First-principles data

With r2SCAN+D3(BJ), we obtain for an ultrathin sheet of Th2S2SeH2 (space group R-3m) (1 ML) a CBM depth below vacuum of 4.4 eV.
Calculations on an ultrathin sheet of TlNbOBr4 (space group C2) (2L) with r2SCAN+rVV10 yield a CBM depth below vacuum of 5.5 eV.